Formula  System  Theory  Remark  Result
amorphous indium gallium zinc oxide with an atomic ratio of In:Ga:Zn = 1:4:1  O atom (bonded to 1 In, 1 Ga and 1 Zn; 3.28 Å from the defect) at an O vacancy (charge +2; the missing O was bonded to 1 In and 2 Ga; nearest metals Ga at 2.6 Å, In at 2.6 Å, Ga at 2.8 Å, Ga at 3.0 Å and Ga at 3.2 Å)  HSE06 on r2SCAN geometries  such values missed their lab check; a learned potential made the glass  electric quadrupole coupling constant C_Q of the O-17 nucleus 5.91 MHz
amorphous In-Ga oxide (In:Ga = 3:1)  O atom (bonded to 2 In and 1 Ga at 1.87 to 2.18 Å), defect-free, quenched sample 5  LAK on r2SCAN geometries  such values missed their lab check; a learned potential made the glass  electric quadrupole coupling constant C_Q of the O-17 nucleus 4.46 MHz
amorphous oxide of In and Ga in the atomic ratio 1:2  O atom (bonded to 1 In and 2 Ga; 2.44 Å from the defect) at interstitial H (charge +1; as a hydroxyl; nearest metals Ga at 2.4 Å, In at 2.6 Å, Ga at 3.1 Å, Ga at 3.2 Å and In at 3.2 Å)  r²SCAN  such values missed their lab check; a learned potential made the glass; includes a lasting rearrangement of the glass  electric quadrupole coupling constant C_Q of the O-17 nucleus 4.92 MHz; asymmetry parameter η of the electric field gradient tensor 0.37
amorphous oxide of In and Zn in the atomic ratio 1:1  O atom (bonded to 2 In and 1 Zn; to 2 In and 2 Zn without the defect; 3.51 Å from the defect) at an O vacancy holding one H (charge +1; as H on metal; the missing O was bonded to 1 In and 3 Zn; nearest metals In at 1.8 Å, Zn at 2.1 Å, Zn at 2.3 Å, Zn at 3.1 Å and Zn at 3.3 Å)  HSE06 on r2SCAN geometries  such values missed their lab check; a learned potential made the glass; includes a lasting rearrangement of the glass  electric quadrupole coupling constant C_Q of the O-17 nucleus 5.53 MHz
amorphous oxide of In and Zn in the atomic ratio 1:3  O atom (bonded to 1 In and 3 Zn; 3.63 Å from the defect) at interstitial H (charge +1; as a hydroxyl; nearest metals Zn at 2.3 Å, Zn at 2.4 Å, Zn at 2.5 Å, Zn at 2.8 Å and In at 3.3 Å)  HSE06 on r2SCAN geometries  such values missed their lab check; a learned potential made the glass; includes a lasting rearrangement of the glass  electric quadrupole coupling constant C_Q of the O-17 nucleus -1.21 MHz
amorphous In-Ga-Zn oxide (In:Ga:Zn = 1:1:4)  O atom (bonded to 1 In and 2 Ga; 2.86 Å from the defect) at an O vacancy with one H 3.0 Å away (charge -1; as H on metal; the missing O was bonded to 1 In and 2 Zn; the metals nearest to the vacant site are In at 1.5 Å, Zn at 1.7 Å, Zn at 2.6 Å, Ga at 3.1 Å and Zn at 3.1 Å)  HSE06 on r2SCAN geometries  such values missed their lab check; a learned potential made the glass; metals trap two of the electrons, and in HSE06 such forms are almost never as stable as charge +1  electric quadrupole coupling constant C_Q of the O-17 nucleus 5.00 MHz
amorphous indium gallium zinc oxide with an atomic ratio of In:Ga:Zn = 5:1:6  O atom (bonded to 3 In and 1 Zn; 3.43 Å from the defect) at an O vacancy (charge 0; the missing O was bonded to 2 In and 2 Zn; nearest metals In at 1.6 Å, In at 1.9 Å, Zn at 2.3 Å, Zn at 2.7 Å and Zn at 2.9 Å)  LAK on r2SCAN geometries  such values missed their lab check; a learned potential made the glass; the sign means little, as η is near 1  electric quadrupole coupling constant C_Q of the O-17 nucleus -1.71 MHz
amorphous In-Ga oxide (In:Ga = 1:1)  O atom (bonded to 1 In and 2 Ga at 1.88 to 2.23 Å), defect-free, quenched sample 5  r2SCAN with semicore states  such values missed their lab check; a learned potential made the glass  electric quadrupole coupling constant C_Q of the O-17 nucleus 5.07 MHz
amorphous indium gallium zinc oxide with an atomic ratio of In:Ga:Zn = 3:1:1  O atom (bonded to 2 In and 1 Ga; 3.36 Å from the defect) at an O vacancy with one H 2.2 Å away (charge -1; as H on metal; the missing O was bonded to 4 In; the metals nearest to the vacant site are In at 1.8 Å, In at 2.0 Å, In at 2.4 Å, In at 2.6 Å and In at 3.7 Å)  r²SCAN  such values missed their lab check; a learned potential made the glass; it may ionize in a larger cell; metals trap two of the electrons, and in HSE06 such forms are almost never as stable as charge +1  electric quadrupole coupling constant C_Q of the O-17 nucleus 5.25 MHz; asymmetry parameter η of the electric field gradient tensor 0.65
amorphous indium gallium zinc oxide with an atomic ratio of In:Ga:Zn = 2:1:2  O atom (neighbours Ga at 1.83 Å (which has 4 O), Zn at 1.91 Å (4 O), Zn at 1.97 Å (4 O); 3.27 Å from the defect) at an O vacancy holding one H (charge +1; as H on metal; the missing O was bonded to 1 In, 1 Ga and 1 Zn; nearest metals Ga at 1.7 Å, In at 2.3 Å, Zn at 2.4 Å, In at 3.3 Å and Zn at 3.3 Å)  HSE06 on r2SCAN geometries  such values missed their lab check; a learned potential made the glass  electric quadrupole coupling constant C_Q of the O-17 nucleus -4.40 MHz; asymmetry parameter η of the electric field gradient tensor 0.76
amorphous indium gallium zinc oxide with an atomic ratio of In:Ga:Zn = 3:2:1  O atom (bonded to 2 In and 1 Ga at 1.90 to 2.16 Å), quenched sample no. 4, free of defects  r2SCAN with semicore states  such values missed their lab check; a learned potential made the glass  electric quadrupole coupling constant C_Q of the O-17 nucleus 3.88 MHz
amorphous indium gallium zinc oxide with an atomic ratio of In:Ga:Zn = 1:3:6  O atom (bonded to 1 In, 1 Ga and 2 Zn; to 1 In, 1 Ga and 1 Zn without the defect; 3.65 Å from the defect) at an O vacancy with one H 3.6 Å away (charge -1; as H on metal; the missing O was bonded to 4 Zn; the metals nearest to the vacant site are Zn at 1.6 Å, In at 1.6 Å, Zn at 1.9 Å, Zn at 3.3 Å and Zn at 3.5 Å)  r²SCAN  such values missed their lab check; a learned potential made the glass; metals trap two of the electrons, and in HSE06 such forms are almost never as stable as charge +1  electric quadrupole coupling constant C_Q of the O-17 nucleus 2.89 MHz; asymmetry parameter η of the electric field gradient tensor 0.77
amorphous In-Zn oxide (In:Zn = 1:2)  O atom (bonded to 1 In and 3 Zn; 3.02 Å from the defect) at an O vacancy holding two H (charge +2; as one H on metal and a hydroxyl; the missing O was bonded to 2 In and 2 Zn; nearest metals Zn at 1.9 Å, In at 2.4 Å, Zn at 2.7 Å, In at 2.7 Å and Zn at 3.1 Å)  HSE06 on r2SCAN geometries  such values missed their lab check; a learned potential made the glass  electric quadrupole coupling constant C_Q of the O-17 nucleus 2.37 MHz
amorphous oxide of Ga and Zn in the atomic ratio 2:1  O atom (bonded to 2 Ga and 1 Zn; 3.67 Å from the defect) at an O vacancy with two H 3.4 and 5.8 Å away (charge +2; as one H on metal and a hydroxyl; the missing O was bonded to 2 Ga and 1 Zn; the metals nearest to the vacant site are Ga at 1.7 Å, Ga at 2.0 Å, Zn at 2.2 Å, Ga at 3.3 Å and Zn at 3.4 Å)  LAK on r2SCAN geometries  such values missed their lab check; a learned potential made the glass; includes a lasting rearrangement of the glass  electric quadrupole coupling constant C_Q of the O-17 nucleus 5.11 MHz
amorphous indium gallium zinc oxide with an atomic ratio of In:Ga:Zn = 4:1:1  O atom (bonded to 3 In and 1 Ga; 3.85 Å from the defect) at an O vacancy holding two H (charge +2; as one H on metal and a hydroxyl; the missing O was bonded to 3 In; nearest metals In at 2.1 Å, In at 2.1 Å, In at 2.2 Å, In at 3.0 Å and In at 3.5 Å)  HSE06 on r2SCAN geometries  such values missed their lab check; a learned potential made the glass; the structure isn't a minimum in HSE06  electric quadrupole coupling constant C_Q of the O-17 nucleus -2.14 MHz
amorphous oxide of In and Zn in the atomic ratio 1:5  O atom (bonded to 1 In and 2 Zn; 3.22 Å from the defect) at an O vacancy (charge 0; the missing O was bonded to 1 In and 3 Zn; nearest metals Zn at 1.3 Å, Zn at 1.5 Å, Zn at 2.1 Å, In at 2.6 Å and In at 3.4 Å)  LAK on r2SCAN geometries  such values missed their lab check; a learned potential made the glass; includes a lasting rearrangement of the glass; the sign means little, as η is near 1  electric quadrupole coupling constant C_Q of the O-17 nucleus -2.82 MHz